Simulation summary

Crystal  Space group  System  Method  Remark  Result
monoclinic silicon diphosphate  -  holes in the valence band  r2SCAN+SOC  The holes are so heavy that they may hop rather than move in bands, which the calculation assumes  thermoelectric power at 600 K and a carrier density of 1e+18 cm⁻³ 769 μV/K; thermoelectric power at 600 K and a carrier density of 1e+19 cm⁻³ 571 μV/K; thermoelectric power at 600 K and a carrier density of 1e+20 cm⁻³ 372 μV/K; thermoelectric power at 600 K and a carrier density of 1e+21 cm⁻³ 166 μV/K
arsenopyrite-type RuSbTe  P2_1/c  holes in the valence band  r2SCAN+SOC  The undoped crystal's own electrons and holes change the coefficient by 10 μV/K or more up to 10¹⁸ per cm³ at 600 K and up to 10¹⁹ at 900 K, and the second set's often at heavier doping and lower temperature too. Those values hang on the gap, and on giving electrons and holes the same relaxation time. r2SCAN usually makes a gap too narrow. HSE06 gives these bands a gap of 1.05 eV  thermoelectric power at 600 K and a carrier density of 1e+18 cm⁻³ 574 μV/K; thermoelectric power at 600 K and a carrier density of 1e+19 cm⁻³ 446 μV/K; thermoelectric power at 600 K and a carrier density of 1e+20 cm⁻³ 255 μV/K; thermoelectric power at 600 K and a carrier density of 1e+21 cm⁻³ 120 μV/K
ordered MgTe0.5S0.5  R3m  holes in the valence band  HSE06+SOC  -  thermoelectric power at 600 K and a carrier density of 1e+18 cm⁻³ 562 μV/K; thermoelectric power at 600 K and a carrier density of 1e+19 cm⁻³ 364 μV/K; thermoelectric power at 600 K and a carrier density of 1e+20 cm⁻³ 170 μV/K; thermoelectric power at 600 K and a carrier density of 1e+21 cm⁻³ 39 μV/K
Mg2ScO2(BO3)  Pbam  holes  HSE06+SOC  -  thermoelectric power at 600 K and a carrier density of 1e+18 cm⁻³ 763 μV/K; thermoelectric power at 600 K and a carrier density of 1e+19 cm⁻³ 564 μV/K; thermoelectric power at 600 K and a carrier density of 1e+20 cm⁻³ 367 μV/K; thermoelectric power at 600 K and a carrier density of 1e+21 cm⁻³ 179 μV/K
Ca3La4O9  R3  holes  HSE06+SOC  -  thermoelectric power at 600 K and a carrier density of 1e+18 cm⁻³ 767 μV/K; thermoelectric power at 600 K and a carrier density of 1e+19 cm⁻³ 569 μV/K; thermoelectric power at 600 K and a carrier density of 1e+20 cm⁻³ 371 μV/K; thermoelectric power at 600 K and a carrier density of 1e+21 cm⁻³ 174 μV/K
Ba3Ga4O9  P-1  electrons  HSE06+SOC  -  thermoelectric power at 600 K and a carrier density of 1e+18 cm⁻³ -461 μV/K; thermoelectric power at 600 K and a carrier density of 1e+19 cm⁻³ -267 μV/K; thermoelectric power at 600 K and a carrier density of 1e+20 cm⁻³ -102 μV/K
BaYAuTeSe2  Cmcm  electrons as charge carriers  HSE06+SOC  -  thermoelectric power at 600 K and a carrier density of 1e+18 cm⁻³ -600 μV/K; thermoelectric power at 600 K and a carrier density of 1e+19 cm⁻³ -402 μV/K; thermoelectric power at 600 K and a carrier density of 1e+20 cm⁻³ -209 μV/K; thermoelectric power at 600 K and a carrier density of 1e+21 cm⁻³ -62 μV/K
In2SeS2  I4_1md  electrons as charge carriers  HSE06+SOC  -  thermoelectric power at 600 K and a carrier density of 1e+18 cm⁻³ -420 μV/K; thermoelectric power at 600 K and a carrier density of 1e+19 cm⁻³ -229 μV/K; thermoelectric power at 600 K and a carrier density of 1e+20 cm⁻³ -80 μV/K